Calculated properties

When an O atom (bonded to 3 Ga; 3.92 Å from the defect) at an O vacancy (charge 0; the missing O was bonded to 3 Ga; nearest metals Ga at 2.1 Å, Ga at 2.1 Å, Ga at 2.3 Å, Ga at 3.0 Å and Ga at 3.2 Å) in non-crystalline Ga$_{2}$O$_{3}$ is calculated with r²SCAN (remark: not checked against measurements; a learned potential made the glass; with the core hole its sign may differ), the initial-state O 1s core-level shift (CLS) from the mean O binding energy in the defect-free film is 0.60 eV and the initial-state chemical shift of the O 1s XPS binding energy from the same atom's defect-free value is 0.50 eV.

We ran r2SCAN+rVV10 on a gain peak (mostly the O-H stretch of OH bonded to Si) in the infrared difference spectrum (after less before, reacting groups only, field normal to the surface, 20 cm-1 line width) of the step O-H* + SiMe3(NMe2) → O-SiMe3* + HNMe2 on (111) face of silicon with one OH grafted onto each outermost silicon atom (simulation cell of 1.2 nm²) (remark: an idealized termination; the product may have lower forms) and found that its harmonic vibrational frequency is 3754 cm^-1.

When P3̅m1 HfS$_{2}$ with V at 1.7×10²¹ cm⁻³ on 11.1% of Hf sites (ordered uncharged dopants in a bulk layered crystal, r2SCAN+rVV10-optimized lattice of the undoped material, spin-orbit effects ignored) is calculated with TASK on r2SCAN+rVV10 geometries (remark: not checked against measurements), the doping-induced valence band edge shift (aligned at the host cores) is 0.045 eV, the valence-band-edge spectral weight after doping is 96 %, the projection of the VBM state onto V is 1.8 %, the valence-band-edge spin splitting ΔE$_{v}$ (minority − majority) is -0.041 eV, the conduction-band shift ΔE$_{c}$ relative to the undoped crystal, aligned at the host cores is 0.004 eV and the Bloch character retained by the conduction band edge is 59 %.

When B1-phase AlN with Mg occupying 8.33% and Sn occupying 8.33% of cation sites (stress-free, Al$_{40}$Mg$_{4}$Sn$_{4}$N$_{48}$ SQS supercell, one configuration) is calculated with PBEsol (remark: not checked against measurements), the unit-cell parameter a is 4.124 Å.

We ran r2SCAN+rVV10 on a slab model of the monoclinic Hf$_{0.5}$Zr$_{0.5}$O$_{2}$ (110) surface (P21/c, free-standing, 8 cation layers) (ordering: alternating Hf/Zr planes, added O (as peroxide): 1 per face per cell, cell area: 38 Å²) (remark: not checked against measurements) and found that its percentage change from bulk in the separation of cation layers 1 and 2 (labelled from the surface whose vacuum level is higher) is -18.4 %, its percentage change from bulk in the separation of cation layers 2 and 3 (labelled from the surface whose vacuum level is higher) is 7.4 %, its percentage change from bulk in the separation of cation layers 3 and 4 (labelled from the surface whose vacuum level is higher) is -4.5 %, its percentage change from bulk in the separation of cation layers 4 and 5 (labelled from the surface whose vacuum level is higher) is 2.6 %, its percentage change from bulk in the separation of cation layers 5 and 6 (labelled from the surface whose vacuum level is higher) is -4.4 % and its percentage change from bulk in the separation of cation layers 6 and 7 (labelled from the surface whose vacuum level is higher) is 7.2 %.

When the conversion of H$_{2}$O$_{2}$ and Ge(OH)(SiH$_{3}$)$_{3}$ to H$_{2}$O and Ge(OOH)(SiH$_{3}$)$_{3}$ in an aqueous medium (undissociated solutes at 1 mol L⁻¹ in pure water, no explicit solvent molecules) is calculated with ωB97M-V/C-PCM//B3LYP-D4 (remark: checked against only a few measurements), the Δ$_{r}$G(25 °C) is 2.7 kJ mol⁻¹.

We ran r2SCAN with half a core hole on an O atom (of a hydroxyl; neighbours In at 2.26 Å (which has 5 O), In at 2.27 Å (6 O), In at 2.37 Å (6 O); H at 0.978 Å; 0.98 Å from the defect) at interstitial H (charge +1; as a hydroxyl; nearest metals In at 2.6 Å, In at 2.7 Å, In at 2.7 Å, In at 2.8 Å and In at 2.9 Å) in amorphous In-Zn-O with In:Zn = 1:1 (broadened by 1 eV, energy scale aligned to the experimental peak of ZnO) (remark: such values missed their lab check; a learned potential made the glass) and found that its E$_{onset}$ (O K-edge, σ = 0.25 Mb) is 533.16 eV, its centroid energy of the O K-edge absorption spectrum between 528 and 548 eV is 539.46 eV, its energy position of peak 1 of 2 in the O K-edge X-ray absorption near-edge structure is 535.0 eV and its O K-edge NEXAFS peak energy (2nd peak out of 2) is 539.3 eV.

We ran r2SCAN on HSE06 geometries on interstitial Li neighboring Y on the Hf site in baddeleyite-type HfO$_{2}$ (charge -1, spin 1/2, about C1 symmetry, nucleus: Hf with 7 O at 2.05 to 2.26 Å, 5.62 Å from the atom with the most spin) (remark: this charge is never the stable one) and found that its site spin magnetisation (Voronoi-cell integration) is 0.013 electrons.

We ran vdW-DF2 on C$_{2}$H$_{4}$ on the unpassivated, Ti-terminated (111) surface of TiN (coverage 1.08 per nm², reacted: split into C2H2 (on Ti) and 2 × H (on Ti), 2 C-H bonds opened) (remark: the same calculation in r2SCAN+rVV10 missed its lab check; other products may be lower) and found that its reactive chemisorption energy, gas-phase reference (negative = exothermic) is -4.19 eV.

When antipolar orthorhombic (Pbca) HfO2 with Ti on 6.25% of the cation sites (clamped to the polar phase's (111) plane at -2% biaxial strain, in its own lowest orientation, one quasi-random Hf30Ti2O64 cell) is calculated with r2SCAN+rVV10, the V/N$_{cation}$ is 31.91 Å3 and the (σ$_{xx}$ + σ$_{yy}$)/2 with z along the plane normal, tensile positive is -8.0 GPa.

When adsorbed HCOOH splitting into adsorbed HCO and OH on Ru(0001) predosed with 1.3 (Cp) per nm² (A = 1.59 nm²) is calculated with r2SCAN+rVV10//rev-vdW-DF2 (remark: the same calculation in rev-vdW-DF2 missed its lab check on clean surfaces' barriers; an adsorbed state may be short-lived), the reverse activation energy relative to the separately adsorbed products is 0.81 eV.

When the transition state of the gas-phase ligand exchange TiH3Cl + SiH4 → TiH4 + SiH3Cl (singlet path) is calculated with ωB97X-D3(BJ), the Ti-Cl distance (breaking bond) is 2.42 Å, the Mayer bond order of the breaking Ti–Cl bond is 0.53, the Si-H distance (breaking bond) is 1.69 Å, the Mayer bond order of the breaking Si–H bond is 0.45, the length of the developing titanium–hydrogen bond is 1.76 Å and the Mayer bond order (MBO) of the Ti–H bond being formed is 0.48.

When the reaction TiCpCl3* → Ti(cyclo[CCHCHCHCH])Cl3* + H* on Al-terminated Al3Ti(110) precovered with 2.9 CH3CH(CH2)CH3 per nm² (A = 1.4 nm²) is calculated with r2SCAN+rVV10//rev-vdW-DF2 (remark: the same calculation in rev-vdW-DF2 missed its lab check on clean surfaces' barriers; the layer rearranges into a higher form than its reference, and a lower one may exist; the search may have missed a lower arrangement of the layer; any barrier to entering the layer is left out), the E$_{TS}$ − E(gas-phase reactant) is 0.06 eV.

We ran HSE06 ΔSCF on r2SCAN geometries on an O atom (neighbours Zn at 1.83 Å (which has 3 O), Zn at 2.07 Å (4 O), Zn at 2.08 Å (4 O), Zn at 2.09 Å (4 O); 2.38 Å from the defect) at an O vacancy (charge +2; the missing O was bonded to 1 In and 3 Zn; nearest metals Zn at 2.1 Å, Zn at 2.3 Å, In at 2.6 Å, Zn at 2.9 Å and Zn at 2.9 Å) in amorphous In-Zn-O with In:Zn = 1:2 (remark: not checked against measurements; a learned potential made the glass; without the cell's charged background, about 0.2 eV higher per unit of positive charge) and found that its O 1s chemical shift in binding energy, referenced to the average of all O sites in the defect-free film is 0.60 eV.

When S on the C site neighboring B on the C site in 4H-SiC (4H polytype, charge 0, spin 1/2, on the hexagonal site of C and the quasi-cubic site of C, about C1 symmetry, nucleus: Si with 3 C at 1.84 Å and 1 S at 2.28 Å, with the most spin) is calculated with PBEsol on HSE06 geometries (remark: probably depends on the cell's size; the isotropic part lacks core polarization), the A$_{iso}$(²⁹Si) is -33.1 MHz and the A$_{dip}$(²⁹Si) (A∥ = A$_{iso}$ + 2A_dip) is -21.1 MHz.

When polar Pca2₁ ZrO$_{2}$ with cation-site fractions of 6.25% Mg and 6.25% Mo (σ = 0, Zr$_{28}$Mg$_{2}$Mo$_{2}$O$_{64}$ SQS (one configuration), monodomain, direction 1 = longest axis, direction 3 = +P defined from the fluorite structure) is calculated with r2SCAN+rVV10 (remark: not checked against measurements), the elastic constant C$_{44}$ is 80 GPa, the elastic constant C$_{55}$ is 75 GPa and the elastic constant C$_{66}$ is 109 GPa.

We ran rev-vdW-DF2 on an ordered monolayer of the phosphonic acid C12H27O3P (R-PO(OH)2 → RPO3H* + H*, R = dodecyl, H* on a surface anion) on adsorbate-free rutile-type GeO$_{2}$(110) (3.74 molecules/nm², 2 per cell) (remark: this kind of calculation missed its lab check; sensitive to the slab's thickness) and found that its film thickness from the topmost atom of the uncoated substrate to the topmost atom of the monolayer, ignoring hydrogen is 11.8 Å.

When the ligand transfer F* + SOCl2 → Cl* + SOFCl, which hands Cl to a top Zn atom (originally bonded to 5 F) on ZnF2(110) (1.65 nm² cell) is calculated with r2SCAN+rVV10 (remark: this method missed its lab check on barriers; a lower path may exist), the activation energy from the adsorbed state is 0.86 eV, the transition state energy with respect to the separated reactants is -0.28 eV and the backward barrier from the adsorbed product state is 0.24 eV.

We ran PBEsol on a 6-atom bismuth cluster supported on monolayer PtSe$_{2}$ in the 1T phase (not reacted with the substrate) (remark: the same calculation in r2SCAN+rVV10 missed its lab check) and found that its E(heaped or upright) − E(flat-lying) is -2.04 eV.

We ran rev-vdW-DF2//r2SCAN+rVV10 on a neutral Zn atom on Ga's site in −3.0% biaxially strained clean GaAs(110) (surface supercell of 1.27 nm²) (remark: r2SCAN+rVV10 missed its lab check) and found that its E$_{seg}$(6→surface), negative = favourable is 0.02 eV, its E(layer 2) − E(layer 6) is -0.02 eV, its E(layer 3) − E(layer 6) is 0.04 eV and its E(layer 4) − E(layer 6) is 0.00 eV.

When thermal ALD of Pt on Pt(111) using Pt(CH$_{3}$)$_{2}$(CO)$_{2}$ and H$_{2}$O (doses: 10 Pa for 2 s then 100 Pa for 10 s, with 5 s purges) is calculated with a mean-field microkinetic model on rev-vdW-DF2 (worse than guessing on published processes) (remark: this model missed its lab check; the model has no sink for the precursor's carbon, so any that stays limits growth; saturation is unsure, as dense layers rebuild the surface; no growth of Pt, with solid C favoured; that may be false, as this functional puts deposition too far uphill), the net Pt atom uptake per ALD cycle at 100 °C is 0.00 atoms/nm².

We ran HISS on a near-interface Ge dangling bond with two Si and one Ge back-bonds at SiO$_{2}$ on strain-relaxed Si$_{0.5}$Ge$_{0.5}$(001) (at a depth of 0.6 Å in the Si$_{0.5}$Ge$_{0.5}$ from interface 2) (remark: one site in one model; shallow levels aren't counted) and found that its stable charge state at the VBM of Si$_{0.5}$Ge$_{0.5}$ is 0.00 e and its equilibrium charge state with E$_{F}$ at the conduction band edge of Si$_{0.5}$Ge$_{0.5}$ is -1 e.

We ran ωB97M-V//ωB97X-D3(BJ) on the electron-impact appearance of ScCl$_{3}$⁺ from gaseous ScCl$_{3}$(thf), with neutral THF and 2 e⁻ as co-products (thf: tetrahydrofuran) (remark: not checked against measurements) and found that its 0 K thermochemical threshold energy is 12.60 eV.

When In on Ga's site next to Li on Ga's site in wurtzite GaN (space group P63mc) (charge -1, spin 1/2, about Cs symmetry, nucleus: Li with 4 N at 1.95 to 2.36 Å, part of the defect, 2.36 Å from the atom with the most spin) is calculated with HSE06, the a$_{iso}$(⁷Li) is -6.91 MHz, the lithium-7 axial hyperfine parameter (A∥ − a$_{iso}$)/2 is 2.73 MHz, the nuclear quadrupole coupling constant of lithium-7 is -0.38 MHz, the quadrupolar asymmetry parameter η$_{Q}$ is 0.02, the site spin magnetisation (Voronoi-cell integration) is 0.020 electrons and the local s-channel spin population (PAW-sphere projection) is -0.001 electrons.

We ran HISS on Bi on B's site in cubic BAs (space group F-43m) (net spin 0 μB at charge +2 and 1 μB at charge +1) and found that its generalised configuration coordinate offset ΔQ between the +2 and +1 charge states is 0.82 amu^½ Å and its largest atomic displacement between the +2 and +1 charge states is 0.05 Å.

We ran binary-encounter-Bethe (BEB) theory on G0W0 levels//ωB97X-D3(BJ) on gaseous HfCl3(OSiMe3) (name: trichloro(trimethylsiloxo)hafnium) (remark: not checked against measurements) and found that its electron-impact total ionization cross section (TICS) at 12 eV is 0.216 Å², its electron-impact total ionization cross section (TICS) at 15 eV is 3.25 Å², its electron-impact total ionization cross section (TICS) at 20 eV is 10.2 Å², its electron-impact total ionization cross section (TICS) at 30 eV is 19.4 Å², its electron-impact total ionization cross section (TICS) at 50 eV is 26.6 Å² and its electron-impact total ionization cross section (TICS) at 70 eV is 28.0 Å².

We ran RPBE ΔSCF on r2SCAN+rVV10 geometries on a Co atom (in C5H5Co; bonded to 5 C, and to 4 Al of the surface) of the adsorbed product of the step CoCp2 → Co(C5H5)* + C5H5* on bare Al(111) (coverage 0.91 per nm²) (remark: not checked against measurements; the product may have lower forms; less sure for a transition metal in a compound) and found that its core-level Co 2p3/2 binding-energy shift (relative to Co bonded to 7 C in gaseous CoCp(CO)2, after adding the adsorbate-free surface's work function) is -3.85 eV.

When Zn on the Hf site in HfSiO$_{4}$ (space group I4$_{1}$/amd) (spin magnetic moments of 0 and 1 μB in charge states 0 and -1, respectively, metastable in charge state -1) is calculated with r²SCAN (remark: the spin is unsure; one charge is never the lowest (negative U); less sure for a partly filled level; such energies were too low in their lab check), the vertical emission energy for recombination of a conduction band electron with the defect in charge state 0 is 1.29 eV and the Franck-Condon photoionization energy for hole release from charge 0 is 4.70 eV.

We ran LAK on r2SCAN geometries on an In atom (bonded to 6 O; 3.90 Å from the defect) at two interstitial H from a split H2 (charge 0; as one H on metal and a hydroxyl; the metals nearest to either H are In at 1.7 Å, Zn at 2.5 Å, Ga at 2.6 Å, In at 2.6 Å and Ga at 3.0 Å) in amorphous In-Ga-Zn-O (In:Ga:Zn = 2:1:1) (remark: such values missed their lab check, which had only other elements; a learned potential made the glass; the structure isn't a minimum in HSE06) and found that its QCC C_Q for In-115 is -112 MHz.

When Ti-O bond breaking by F⁻(aq) in TiO$_{2}$ modeled as a Ti(OH)$_{2}$F-OTi(OH)$_{3}$ cluster (3 added explicit waters, c(etchant) = 1 mol/L, via initial addition of the new group to the metal) is calculated with PBE0-D3(BJ)/SMD//B3LYP-D4 (remark: this method missed its lab check; includes the metal's uptake of water; the metal may hold too few waters; forms with a further bridge, which can be much lower, were left out), the relative Gibbs energy of the post-reaction complex (25 °C, separated reactants as zero) is 6.9 kJ mol⁻¹.

When one H2O molecule in glassy SnO$_{2}$ (at rest in the lowest-energy site of one cell, centered 1.72 Å from the nearest atom of the pristine glass, shortest contact H–O 1.38 Å) is calculated with r2SCAN+rVV10 (remark: a learned potential made the glass; bonds of the glass change; for the intact gas, which may also react with the glass), the rigid-host harmonic frequency ω of guest mode 7 (in descending order of frequency) is 480 cm^-1, the rigid-host harmonic frequency ω of guest mode 8 (in descending order of frequency) is 360 cm^-1 and the rigid-host harmonic frequency ω of guest mode 9 (in descending order of frequency) is 270 cm^-1.

We ran r2SCAN+rVV10 on an adatom of vanadium on free-standing monolayer 2H-WS2 (remark: the carrier is lower when delocalised; such values missed their lab check) and found that its (-/0) acceptor level above the valence band is 2.42 eV, its (-/0) acceptor level below the conduction band is -0.44 eV and its position of the 0/-1 defect transition level relative to E$_{vac}$ is -3.54 eV.